{"formula": "baddeleyite-type HfO₂", "case": "hafnium-site scandium (Sc_Hf), total spin moment of 1 μB in the 0 charge state and 0 μB in the -1 charge state", "xc": "HSE06", "remark": "the same atoms are lower as another defect; such energies were too low in their lab check", "vertical PL energy, conduction band electron captured by the defect at q = 0 [eV]": 3.87}